Calculated properties

| Crystal | Symmetry | System | Functional | Remark | Result | observed |
|---|---|---|---|---|---|---|
| La3GaSi (010) | P2_1/m, monoclinic | 9.7 Å thick film | HSEsol+SOC | doubtful: it includes the strain energy of another functional's geometry | surface energy per unit area 1.0 J/m² | - |
| Fe2BiSbO8 | Immm, orthorhombic | - | PET-OMat-S (machine-learned potential) | not the ground state | polycrystalline transverse sound velocity 3.295 km/s; elastic Debye temperature θD 478.2 K | - |
| YAu2Al2 (100) | I4/mmm, tetragonal | 10.2 Å thick film | DFT-r2SCAN | - | work function 4.4 eV | - |
| RbCuTe3 | C2/c, monoclinic | - | DFT-r2SCAN | doubtful | DOS near EF (about ±0.2 eV) 0.262 states/eV per atom | - |
| Y2Sc2AlN5 | C2/m | (100) surface, 14.1 Å film | DFT-HSE06 | - | electron affinity χ 2.6 eV | - |
| BaPt (11-20) | P6_3/mmc, hexagonal | 12.5 Å thick film | optB86b-vdW | doubtful: it includes the strain energy of another functional's geometry | surface energy per unit area 0.8 J/m² | - |
| Sr2Au3Ga4Bi | P-4m2 | neutral Au vacancy (8-fold site), 30-atom cell | v2-sregTM | - | DOS near EF (about ±0.4 eV) 0.365 states/eV per atom | - |
| SrCaAgBi | F-43m, cubic | - | DFT-HSE06 | doubtful | calculated maximum bandgap in the neighbourhood of the Fermi energy 0.579 eV; calculated energy gap between occupied and unoccupied states 0.579 eV | - |
| Ta4CrCo7 | C2, monoclinic | intermediate pair | DFT-HSE06 | doubtful: the cells may be in different spin or electronic states, so their differences needn't come from the stated change | DOS near EF (about ±0.4 eV) 0.687 states/eV per atom | - |
| Sr2GeS4 | Fddd, orthorhombic | - | DFT (LDA) | - | average electron effective mass 0.63 m0 | - |
| Rb2GeClI2Br | Immm, orthorhombic | - | PET-MAD-S 1.6 (machine-learned potential) | doubtful: the cell and its end members may not have kept one structure | ΔH_mix relative to Rb2GeClBr3 (Immm) and Rb2GeClI3 (Immm) -21.69 meV atom⁻¹ | - |
| NiPd4Ag3 | Fmmm, orthorhombic | - | MACE-MPA-0 (machine-learned potential) | - | bulk modulus 121 GPa | - |
| PdAu9Ag2 | P4/mmm | neutral Ag vacancy, 24-atom cell, from the pure elements | DFT-HSE06 | doubtful: it includes the strain energy of another functional's geometry | formation energy E_f 0.8 eV | - |
| TaMn (110) | Pm-3m, cubic | 10.7 Å thick film | DFT-HSE06 | doubtful | work function 4.8 eV | - |
| Ca3Rh8In | Cm, monoclinic | neutral calcium on the rhodium site (Ca_Rh) (site 4 of 4), supercell of 36 atoms | BEEF-vdW | - | DOS near EF (about ±0.4 eV) 0.920 states/eV per atom | - |
| WAl5 | P6_322, hexagonal | palladium replacing aluminum (Pd_Al) (site 3 of 3), on 1 of 30 sublattice sites | DFT-HSE06 | doubtful: it includes the strain energy of another functional's geometry | substitutional energy -1.0 eV | - |
| copper metavanadate | P-1, triclinic | - | WC | - | total magnetic moment per atom 0.1 μ_B/atom | - |
| AgAsO3 | C2/m, monoclinic | - | DFT-HSE06 | doubtful | directional harmonic mean hole mass ⟨1/mh*⟩⁻¹ 1.012 m0 | - |
| Ca2Al3Si4 | P2_1, monoclinic | lanthanum replacing calcium (La_Ca) (site 1 of 2), on 1 of 8 sublattice sites | DFT-PBEsol | - | lattice constant a 5.657 angstrom; length of lattice vector b 7.904 angstrom; unit-cell edge length c 7.912 angstrom; average of the 18 shortest interatomic distances from the doping site 3.323 angstrom; change in cell volume per atom 0.491 % | - |
| Sc2Sb2S3Te3 | Pm, monoclinic | - | rev-vdW-DF2 | - | volume 27 Å^3/atom | - |
| Ba2AuO2I | R-3m, rhombohedral | - | DFT-PBEsol | - | G_Hill 13.76 GPa; Young's modulus (Voigt–Reuss–Hill average) 37.29 GPa; c11 67.00 GPa; c12 37.83 GPa; c13 28.08 GPa | - |
| Sc2CoSi2 (100) | P4/mbm, tetragonal | 12.2 Å thick film | r²SCAN+rVV10 | - | work function 3.6 eV | - |
| Zn2SeTe | Pmm2, orthorhombic | - | MGGAC | - | calculated maximum bandgap in the neighbourhood of the Fermi energy 2.069 eV; calculated energy gap between occupied and unoccupied states 2.069 eV | ZnSe0.5Te0.5 (alloy, F-43m): band gap 2.3 eV |
| La2Ru2Al | C2/c, monoclinic | - | MACE-MPA-0 (machine-learned potential) | - | bulk modulus 84 GPa | - |
| HfNiAuAl | P-3m1, trigonal | tantalum replacing hafnium (Ta_Hf), on 1 of 8 sublattice sites | optB88-vdW | doubtful: it includes the strain energy of another functional's geometry | substitutional energy 1.4 eV | - |
| V2Pt (001) | Fmmm, orthorhombic | 11.7 Å thick film | DFT-r2SCAN | - | work function 4.9 eV | - |
| Cs2Na2SeTe | P4mm, tetragonal | - | DFT-PBEsol | - | volume 36 Å^3/atom | - |
| Ga2AlN2As | P3m1 | - | HISS | - | DOS near EF (about ±0.4 eV) 0.051 states/eV per atom | - |
| EuNbO4 | C2/c | - | HISS | - | maximum atom-resolved spin moment 5.953 Bohr magnetons | - |
| Pt4Ni4Ge5Si3 | Cm | neutral Ge vacancy (site 3 of 4), 32-atom cell | DFT-r2SCAN | - | mean outward NN displacement Δr around the defect -0.011 angstrom; largest atomic shift in the host crystal 0.138 angstrom | - |
| Co2NiAgAl4 (100) | Cmmm, orthorhombic | 12.1 Å thick film | DFT-r2SCAN | - | surface energy per unit area 1.9 J/m² | - |
| TiV4Mo3 | P4/mmm, tetragonal | neutral titanium on the vanadium site (Ti_V), supercell of 32 atoms | DFT-r2SCAN | - | largest atomic shift in the host crystal 0.061 angstrom | - |